Calculated properties

Formula, Symmetry, Method, Softest optical mode frequency at q = 0 (negative if unstable) [cm⁻¹]
CaSnN2, P4/nmm, PET-MAD-S 1.6 (machine-learned potential), 79.65